Computed values

DFT-r2SCAN predicts that Ni4 O9 Ta2 (10-12) [P-3c1, trigonal] has a r2SCAN molecular adsorption energy of H<sub>2</sub> of -0.20 eV.
RPBE gives holmium(III) selenide (100) [Fddd, orthorhombic] an energy of hydrogen adsorption with the revised Perdew–Burke–Ernzerhof (RPBE) functional of 1.29 eV.
r2SCAN+rVV10 predicts that Ce3 Hg1 O1 (210) [Pm-3m, cubic] has a surface energy σ of 1.25 J m⁻².
DFT-r2SCAN gives Al1 Dy1 Zn1 [P6<sub>3</sub>/mmc, hexagonal] a mean atomic volume of 20.4 Å³ per atom.
the study of adsorption in HSE06 (starting from r2SCAN+rVV10's structures) gives Ge1 Sc1 Se1 (0001) [P-3m1, trigonal] (slab: large) a HSE06 adsorption energy of CO of 0.00 eV.
DFT-r2SCAN predicts that Ag1 Ga1 Hg2 S4 [I-42m, tetragonal] has a ρ of 6.19 g/cc, a formation energy with respect to competing phases of 18 meV per atom and a cohesive energy per atom of 2.73 eV atom⁻¹.
DFT-r2SCAN predicts that scandium tellurate (10-11) [P321, trigonal] has a surface energy σ of 1.38 J m⁻².
DFT-r2SCAN gives trititanium pentoxide (110) [C2/m, monoclinic] a surface energy σ of 1.02 J m⁻².
DFT-r2SCAN gives Gd2 Ni1 P2 [P6<sub>3</sub>/mmc, hexagonal] a ρ of 7.36 g/cc, a formation energy with respect to competing phases of 21 meV per atom, a cohesive energy per atom of 5.36 eV atom⁻¹ and a N(E<sub>F</sub>) of 0.29 per eV per atom.
HSEsol predicts that Al12 O24 Se2 Sr7 W1 [Cm, monoclinic] has a ρ of 3.53 g/cc and a formation energy with respect to competing phases of 134 meV per atom.
r2SCAN+U gives Bi1 Mn8 O48 Te8 Y7 [P-1, triclinic] a mean atomic volume of 12.5 Å³ per atom.
r2SCAN+rVV10 predicts that Va<sub>Te</sub> (q = 0) in Sn1 Te2 Y3 [C2/c, monoclinic] has a ΔM<sub>tot</sub> per vacancy of 0.00 μB.
DFT-r2SCAN predicts that Cd1 Cu1 Ga1 S3 [I-42d, tetragonal] has a mean atomic volume of 20.6 Å³ per atom.
DFT-r2SCAN gives KNbO3 [R-3] a self-trapping energy E<sub>ST</sub> for electrons of 0.65 eV, an electron polaron level depth (E<sub>CBM</sub> − ε<sub>pol</sub>) of 1.56 eV and a Nb-centered electron polaron level depth of 1.56 eV.
r2SCAN+rVV10 predicts that C1 N4 Ti5 [R-3m, rhombohedral] has a ρ of 5.34 g/cc, a formation energy with respect to competing phases of 11 meV per atom, a cohesive energy per atom of 6.98 eV atom⁻¹ and a N(E<sub>F</sub>) of 0.39 per eV per atom.
DFT-r2SCAN predicts that Al1 Fe14 Ti1 [Cmmm, orthorhombic] has a ρ of 7.40 g/cc, a formation energy with respect to competing phases of 16 meV per atom, a cohesive energy per atom of 4.68 eV atom⁻¹ and a N(E<sub>F</sub>) of 0.53 per eV per atom.
r2SCAN, against HSE06's band edges gives interstitial B in BeZnGe2As4 [I-42m] a depth of the donor charge transition level from the CBM of 0.03 eV and a deepest defect energy level (above the VBM or below the CBM, whichever is closer) of 0.03 eV.
DFT-r2SCAN predicts that YScAl [Cmcm] has a net magnetization of 0.00 Bohr magnetons per atom.
r2SCAN+rVV10 gives Se1 Ta2 [P4/nmm, tetragonal] a ΔH<sub>f</sub> of -0.53 eV atom⁻¹.
DFT-r2SCAN gives B2 YZn [Pm-3m, cubic] a mean formation energy of a set of vacancies of 1.50 eV.
DFT-r2SCAN predicts that alpha-molybdenum digermanide (101) has an E<sub>vac</sub> − E<sub>F</sub> of 4.55 eV.
DFT-r2SCAN predicts that L12 CrPt3 [Pm-3m] has a mean formation energy of a set of vacancies of 1.21 eV.
DFT-r2SCAN predicts that O16 Pt1 Si7 [C2, monoclinic] has a bulk elastic modulus of 40 GPa.
r2SCAN+rVV10 predicts that CsYCdSe3 [Cmcm] has a ΔH<sub>f</sub> of -1.61 eV atom⁻¹.
DFT-r2SCAN gives the (100) surface of Ag2MgGeO4 [I-4] an IP of 6.22 eV.
DFT-r2SCAN gives Co3 Ga1 Mn2 [Cmmm, orthorhombic] a bulk elastic modulus of 186 GPa.
evGW0 predicts that cubic CdO2 [Pa-3] has a computed E<sub>gap</sub> of 3.82 eV.
DFT-r2SCAN gives Pd2 Si2 Zr1 [I4/mmm, tetragonal] a net magnetization of 0.00 Bohr magnetons per atom.
r2SCAN+rVV10 gives Cd1 Cu2 Ge1 Te4 [Pmn2<sub>1</sub>, orthorhombic] a net magnetization of 0.00 Bohr magnetons per atom.
DFT-r2SCAN predicts that Ba2NiReO6 [Fm-3m] has a ΔH<sub>f</sub> of -2.31 eV atom⁻¹.
DFT-r2SCAN predicts that Ca1 Cu3 Mn2 O12 Ru2 [Pn-3, cubic] (remark: the magnetic order is undecided) has a net magnetization of 0.25 Bohr magnetons per atom.
DFT-HSE06 predicts that Y<sub>3</sub>Ga<sub>5</sub>O<sub>12</sub> garnet has a HSE06 Fermi surface complexity factor for electrons of 1, a m<sub>e</sub>* (HSE06, lightest direction) of 0.35 m0, a HSE06 conduction-band effective mass in the heavy-mass direction of 0.35 m0, a minimum vertical separation between the two lowest conduction bands near the CBM (HSE06) of 1.17 eV, an assured N<sub>v</sub>*K* for electrons (HSE06) of 1 and an assured electron density-of-states effective mass (HSE06) of 0.34 m0.